DFT results

| Crystal | Space group | Case | Theory | Result |
|---|---|---|---|---|
| Nb2Pt | I4/mcm | -1.6% biaxial strain in the (001) plane | HISS+SOC | average volume per atom 17.0 Å^3/atom |
| AgSeF6 | Fm-3m | - | DFT-r2SCAN | average volume per atom 17.8 Å^3/atom |
| Bi3Ga2In | I-4m2, no. 119 | - | DFT-r2SCAN | electronic density of states near the Fermi level (within about 0.2 eV) 0.074 states/eV per atom |
| Al3InAsSb3 | Amm2, no. 38 | - | DFT-PBEsol | lowest optical phonon frequency at Γ (imaginary shown as negative) 41.45 1/cm |
| Al2BeSe4 | I-4, no. 82 | - | DFT-PBEsol | bulk modulus 49 GPa |
| Pb2HgMgP4 | I-4, no. 82 | - | PET-OMAD-S (machine-learned potential) | Hill-averaged shear modulus G_H 20.91 GPa; E_VRH 55.55 GPa; elastic stiffness constant C11 69.75 GPa; elastic stiffness constant C12 45.86 GPa; elastic stiffness constant C13 45.30 GPa; elastic stiffness constant C33 73.14 GPa |
| Zn3NbTi2 | P4/mmm, no. 123 | - | DFT-PBEsol | elastic stiffness constant C33 183.3 GPa; elastic stiffness constant C44 113.6 GPa; intraband plasma frequency ω_p (isotropic average) 4.781 eV; free-carrier plasma energy in the ab plane 5.357 eV; unscreened plasma frequency along c 3.341 eV; mean ρ_0 × λ over crystal directions 9.029 10⁻¹⁶ Ω m² |
| Al7Ir | Pmmm, no. 47 | - | HSE12s | calculated bandgap 0.00 eV |
| CrTa3 | P4/mmm, no. 123 | -1% biaxial strain in the (100) plane | DFT-r2SCAN | electronic density of states near the Fermi level (within about 0.2 eV) 1.175 states/eV per atom; average v_F 4.466 10⁵ m/s; ΔE vs. the undeformed cell 1.660 meV per atom; mean in-plane stress σ_∥ (positive = tensile) -2.188 GPa |
| Hg2Cd2SSeTe2 | Amm2, no. 38 | - | PET-OMAD-S (machine-learned potential) | polycrystalline transverse sound velocity 1.381 km s⁻¹; Debye temperature from elastic wave velocities 148.5 K |
| Mg4CsP3 | P4/mmm, no. 123 | - | DFT-PBEsol | elastic stiffness constant C13 10.95 GPa; elastic stiffness constant C33 45.41 GPa; elastic stiffness constant C44 11.97 GPa; Poisson's ratio ν_H in the Hill approximation 0.220; longitudinal wave speed c_L in a polycrystal 4.700 km s⁻¹; polycrystalline transverse sound velocity 2.817 km s⁻¹ |
| Ga7AlS8 | P3m1 | +1% uniaxial strain along [11-20], other dimensions held | r2SCAN+rVV10 | calculated smallest valence-to-conduction band gap at the same k-point 2.095 eV |